First-principles data

Compound, Space group, Case, Theory, Remark, Result, measured
SnSi2Ge3, Imm2, -1% strain applied along the [010] axis, MACE-MPA-0 (machine-learned potential), -, "energy difference ΔE with respect to the unstrained lattice 0.657 meV/atom; uniaxial stress (+ tensile, − compressive) -0.883 GPa", -
tetrataenite (NiFe), -, -, revPBE, -, total magnetic moment per atom 1.69 μB per atom, "Fe0.5Ni0.5 (alloy, Fm-3m): saturation moment per atom 1.56 μB (single crystal, 300 K, disordered, volume magnetization)"
Sr2CaTa3O9, Cmmm, -, LDA, -, atomic volume 12.6 A^3/atom, -
RhTe2, Pnnm, -, PET-OMat-S (machine-learned potential), without LO-TO splitting, top zone-centre optical mode 180 cm⁻¹, -
CsRbSn2I6, P4/mmm, -, PBE+D3(BJ), -, formation enthalpy -1.21 eV per atom, -
NiAgCu2, P2, -, PBEsol, -, shortest center-to-vertex distance in the Cu coordination polyhedron 2.576 Å; maximum first-shell bond length around copper 2.681 Å, -
NbNiAl2, I4/mmm, -, r²SCAN, -, formation enthalpy -0.18 eV per atom, -
Li2GeMoO6, R-3, at 8 GPa, rSCAN, -, harmonic average of the effective mass of holes over crystal directions 1.827 m_e, -
MnVAs2, P-3m1, -, PBEsol, -, total magnetic moment per atom 0.84 μB per atom, -
YScN2, P4/mmm, -, LDA, -, lowest ω_opt(Γ) (< 0 if imaginary) -156.4 cm⁻¹, -
LaIrPb3, I4mm, -, PBE, -, atomic volume 28.6 A^3/atom, -
In2Al3As5, C2, biaxially strained by -1% in the (001) plane, PBEsol, -, cell length a 12.90 Å; b lattice parameter 5.782 Å; c-axis length 9.182 Å; density 4.635 g cm⁻³; mean nearest-neighbour distance 2.482 Å; shortest center-to-vertex distance in the As coordination polyhedron 2.446 Å, -
MoSTe, R3m, biaxially strained by -0.8% in the (0001) plane, r²SCAN+D3(BJ), -, calculated energy band gap 0.62 eV, -
GeSc2Se2Te2, R3m, +3% biaxial strain in the (0001) plane, rVV10, -, cell length a 4.111 Å; c-axis length 40.51 Å; density 4.838 g cm⁻³; mean nearest-neighbour distance 2.805 Å; shortest center-to-vertex distance in the Ge coordination polyhedron 2.810 Å; maximum first-shell bond length around germanium 2.810 Å, -
Sc5YN6, P2/m, -, PET-MAD-S 1.6 (machine-learned potential), without LO-TO splitting, top zone-centre optical mode 659 cm⁻¹, -
rhombohedral elemental bismuth, -, "biaxially strained by +1.5% in the (0001) plane, cell otherwise fixed", PET-MAD-S 1.6 (machine-learned potential), without LO-TO splitting, top zone-centre optical mode 107 cm⁻¹, "unstrained Bi (A7, R-3m): highest zone-centre phonon 2.9 THz, or 96.7 cm⁻¹ (A1g mode, pump-probe coherent phonon)"